Formula, Symmetry, Case, Theory, Remark, Result
zirconium diiodide, -, "Br-for-I substitution (site 1 of 2) in a sheet, substitution level 1/24", DFT-PBEsol, -, substitution energy E_sub -0.47 eV
ordered Sb2S0.5Te2.5, Cm, "nanosheet, 2 monolayers", HSE06+D3, doubtful, ionization potential (IP) 4.71 eV